## UCo2Ge2 (I4/mmm), +1.6% biaxial strain in the (001) plane
SevenNet-l3i5 (machine-learned potential) results
energy relative to the unstrained cell: 3.647 meV/atom
mean in-plane stress, positive in tension: 2.340 GPa

## Ba2SeH2 (I4/mmm, tetragonal), uniaxially strained by +1.6% along [100]
GGA-PBEsol results
energy relative to the unstrained cell: 1.207 meV/atom
uniaxial stress, positive in tension: 1.121 GPa

## W2Mo2Se3Te5 (P3m1), -3% biaxial strain in the (0001) plane
r2SCAN+rVV10 results
energy relative to the unstrained cell: 25.95 meV/atom
mean in-plane stress, positive in tension: -6.055 GPa

## post-perovskite MgGeO3 (Cmcm, orthorhombic), (001) biaxial strain, ε = +1%
PET-OMAD-S (machine-learned potential) results
energy relative to the unstrained cell: 2.286 meV/atom
mean in-plane stress, positive in tension: 3.911 GPa

## TiAu4 (I4/m), -2% biaxial strain in the (001) plane
HSEsol results
energy relative to the unstrained cell: 5.178 meV/atom
mean in-plane stress, positive in tension: -2.673 GPa

## ordered Ga0.75Al0.25Te0.25Se0.75 (P3m1, trigonal), (0001) in-plane biaxial strain of +1.5%, no out-of-plane cell relaxation
CHGNet 0.3.0+D3(BJ) (machine-learned potential) results
energy relative to the unstrained cell: 3.491 meV/atom
mean in-plane stress, positive in tension: 1.248 GPa

## CrAu5 (C2/m, monoclinic), uniaxially strained by +2% along [001]
PET-OMat-S (machine-learned potential) results
energy relative to the unstrained cell: 1.471 meV/atom
uniaxial stress, positive in tension: 1.375 GPa

## ordered SnS0.25Se0.75 (C2/m, monoclinic), uniaxially strained by -1.6% along [001]
GGA-PBEsol results
energy relative to the unstrained cell: 1.312 meV/atom
uniaxial stress, positive in tension: -0.929 GPa

## γ-InSe (R3m, rhombohedral), (10-10) biaxial strain, ε = +2.4%
MACE-MPA-0+D3(BJ) (machine-learned potential) results
energy relative to the unstrained cell: 5.163 meV/atom
mean in-plane stress, positive in tension: 1.084 GPa

## Ba2TiSnO6 (Fm-3m, cubic), (001) in-plane biaxial strain of -2.25%, no out-of-plane cell relaxation
GGA-PBEsol results
energy relative to the unstrained cell: 18.78 meV/atom
mean in-plane stress, positive in tension: -10.28 GPa

## LaZrN2 (R-3m), +1.5% biaxial strain in the (0001) plane
PET-MAD-S 1.6 (machine-learned potential) results
energy relative to the unstrained cell: 5.646 meV/atom
mean in-plane stress, positive in tension: 4.073 GPa

## ordered Cd0.375Zn0.625S0.75Te0.25 (P3m1, trigonal), (0001) biaxial strain, ε = +1.6%
GGA-PBEsol results
energy relative to the unstrained cell: 4.054 meV/atom
mean in-plane stress, positive in tension: 1.710 GPa